At the r2SCAN level, ZrMoIr6 [P4/mmm, #123] shows a ρ_calc of 18.62 g/cm^3, an average nearest-neighbor distance of 2.715 angstrom, a cell parameter a of 5.540 angstrom, a c-axis length of 3.896 angstrom and an avg. NN distance at the Mo site (12 neighbors) of 2.734 angstrom. At the r2SCAN+D3(BJ) level, Ca2CdBr6 [C2/m, #12] shows a ρ_calc of 3.976 g/cm^3, an average nearest-neighbor distance of 2.834 angstrom, a cell parameter a of 14.49 angstrom, a b-axis length of 4.141 angstrom, a c-axis length of 9.560 angstrom and a lattice parameter β (conventional cell) of 101.9 degrees. At the r2SCAN level, AgNiSn [P4/nmm] shows a ρ_calc of 8.967 g/cm^3, an average nearest-neighbor distance of 2.643 angstrom, a cell parameter a of 4.134 angstrom, a c-axis length of 6.183 angstrom and an avg. NN distance at the Ag site (9 neighbors) of 2.831 angstrom. At the r2SCAN level, YCsO2 [P63/mmc, #194] shows a ρ_calc of 5.113 g/cm^3, an average nearest-neighbor distance of 2.413 angstrom, a cell parameter a of 3.550 angstrom, a c-axis length of 15.10 angstrom and an avg. NN distance at the Cs site (2 neighbors) of 2.680 angstrom. At the PBEsol level, Hg2TeS [P-4m2, #115] shows a ρ_calc of 7.790 g/cm^3, an average nearest-neighbor distance of 2.642 angstrom, an avg. distance from Te to its 4 NNs of 2.789 angstrom and an avg. distance from S to its 4 NNs of 2.594 angstrom. According to PBEsol, Sr3CaSe4 [Pm-3m] has a ρ_calc of 4.476 g/cm^3, an average nearest-neighbor distance of 3.062 angstrom, a cell parameter a of 6.123 angstrom, an avg. distance from Sr to its 6 NNs of 3.062 angstrom and an avg. distance from Ca to its 6 NNs of 3.062 angstrom. Measurements on Mg2SnO4 (Fd-3m) find a density of 4.74 g/cm³. At the r2SCAN level, Mg2SnO4 [Pbam, #55] shows a ρ_calc of 4.948 g/cm^3, an average nearest-neighbor distance of 2.029 angstrom, a cell parameter a of 5.148 angstrom, a b-axis length of 9.828 angstrom, a c-axis length of 3.069 angstrom and an avg. distance from Sn to its 6 NNs of 2.067 angstrom. According to r2SCAN, W2VB4 [Immm] has a ρ_calc of 11.81 g/cm^3, an average nearest-neighbor distance of 1.989 angstrom, a cell parameter a of 3.045 angstrom, a b-axis length of 3.111 angstrom, a c-axis length of 13.71 angstrom and an avg. NN distance at the W site (7 neighbors) of 2.329 angstrom. At the r2SCAN level, Y4CS3 [I4/mmm, #139] shows a ρ_calc of 4.770 g/cm^3, an average nearest-neighbor distance of 2.615 angstrom, a cell parameter a of 5.441 angstrom, a c-axis length of 10.91 angstrom and a first-shell ⟨d⟩ at the Y site of 2.681 angstrom. Experimentally, GdOF (phase not stated) has a density of 7.67 g/cm³. According to PBEsol, GdOF [P4/nmm, #129] has a ρ_calc of 8.860 g/cm^3, an average nearest-neighbor distance of 2.301 angstrom, a cell parameter a of 3.433 angstrom, a c-axis length of 6.116 angstrom and an avg. NN distance at the O site (13 neighbors) of 2.713 angstrom. At the r2SCAN level, In4P2AsSb [P3m1] shows a ρ_calc of 5.192 g/cm^3, an average nearest-neighbor distance of 2.615 angstrom, a cell parameter a of 4.316 angstrom, a c-axis length of 14.23 angstrom and an avg. NN distance at the In site (4 neighbors) of 2.654 angstrom. At the r2SCAN level, MgZn2Te3 [Imm2, #44] shows a ρ_calc of 4.918 g/cm^3, an average nearest-neighbor distance of 2.671 angstrom, a cell parameter a of 4.393 angstrom, a b-axis length of 13.22 angstrom, a c-axis length of 6.252 angstrom and an avg. NN distance at the Te site (4 neighbors) of 2.700 angstrom. At the r2SCAN level, Ba3SrPd4Ag2 [C2] shows a ρ_calc of 7.220 g/cm^3, an average nearest-neighbor distance of 2.961 angstrom, a cell parameter a of 7.560 angstrom, a b-axis length of 9.356 angstrom, a c-axis length of 7.556 angstrom and a lattice parameter β (conventional cell) of 100.9 degrees. At the HSE06 level, K2CdSiS4 [I-42m, #121] shows a ρ_calc of 2.919 g/cm^3, an average nearest-neighbor distance of 2.472 angstrom, a cell parameter a of 7.775 angstrom, a c-axis length of 6.531 angstrom and an avg. NN distance at the S site (2 neighbors) of 2.363 angstrom. At the PBEsol level, Lu6As2PSb3 [C2/m, #12] shows a ρ_calc of 9.189 g/cm^3, an average nearest-neighbor distance of 2.827 angstrom, a cell parameter a of 7.026 angstrom, a b-axis length of 12.17 angstrom, a c-axis length of 7.141 angstrom and a lattice parameter β (conventional cell) of 109.1 degrees. At the r2SCAN level, In2Al2P3As [Amm2, #38] shows a ρ_calc of 3.976 g/cm^3, an average nearest-neighbor distance of 2.439 angstrom, a cell parameter a of 4.059 angstrom, a b-axis length of 8.090 angstrom, a c-axis length of 11.48 angstrom and an avg. NN distance at the As site (4 neighbors) of 2.520 angstrom. According to r2SCAN, In2AlNP2 [P3m1, #156] has a ρ_calc of 4.546 g/cm^3, an average nearest-neighbor distance of 2.226 angstrom, a cell parameter a of 3.856 angstrom, a c-axis length of 9.433 angstrom and an avg. NN distance at the P site (4 neighbors) of 2.448 angstrom. At the PBEsol level, ScTeSe [P1] shows a ρ_calc of 5.995 g/cm^3, an average nearest-neighbor distance of 2.773 angstrom, an avg. distance from Te to its 4 NNs of 2.901 angstrom and an avg. distance from Se to its 4 NNs of 2.839 angstrom. At the r2SCAN level, In2S2Se [Imm2, #44] shows a ρ_calc of 4.459 g/cm^3, an average nearest-neighbor distance of 2.516 angstrom, a cell parameter a of 3.980 angstrom, a b-axis length of 12.35 angstrom, a c-axis length of 5.649 angstrom and an avg. NN distance at the In site (4 neighbors) of 2.519 angstrom. At the r2SCAN level, Ti6ZnSn [Pm-3, #200] shows a ρ_calc of 5.770 g/cm^3, an average nearest-neighbor distance of 2.598 angstrom, a cell parameter a of 5.138 angstrom and an avg. NN distance at the Sn site (12 neighbors) of 2.886 angstrom. At the r2SCAN+D3(BJ) level, In4Se3S3 [Cm, #8] shows a ρ_calc of 5.369 g/cm^3, an average nearest-neighbor distance of 2.557 angstrom, a cell parameter a of 18.69 angstrom, a b-axis length of 3.862 angstrom, a c-axis length of 6.828 angstrom and a lattice parameter β (conventional cell) of 96.08 degrees. According to r2SCAN, MoCr7 [I4/mmm] has a ρ_calc of 8.012 g/cm^3, an average nearest-neighbor distance of 2.476 angstrom, a cell parameter a of 4.068 angstrom, a c-axis length of 11.52 angstrom and an avg. NN distance at the Mo site (8 neighbors) of 2.513 angstrom. At the r2SCAN level, TaWInC [P-6m2, #187] shows a ρ_calc of 13.50 g/cm^3, an average nearest-neighbor distance of 2.351 angstrom, a cell parameter a of 3.150 angstrom, a c-axis length of 14.08 angstrom and an avg. NN distance at the W site (3 neighbors) of 2.116 angstrom. At the HSE06+D3 level, H6O2ICl [R3m, #160] shows a ρ_calc of 2.302 g/cm^3, an average nearest-neighbor distance of 1.232 angstrom, a cell parameter a of 4.957 angstrom, an avg. distance from I to its 3 NNs of 2.265 angstrom and an avg. distance from Cl to its 3 NNs of 1.964 angstrom.